unmodified copper (110), ordered monolayer of the thiol C8H18S (R-SH → RS* + ½ H2, R = octyl), Γ = 5.58 molecules nm⁻², 1/cell by BEEF-vdW on rev-vdW-DF2 geometries (remark: this kind of calculation missed its lab check; without the metal adatoms that real thiolates bind; such changes were mostly too negative; a thicker slab binds a little more weakly) → change in work function on coating -0.52 eV